Computed values

1. CoSi (P213), S_{i} defect, most stable site, S next to 3 Co and 2 Si, host Si displaced off the lattice sites: DFT (r2SCAN) closest S-Co contact 1.95 Å, closest S-Si contact 2.02 Å, S–vacancy distance (vacancy on the nearest ideal Si site) 1.21 Å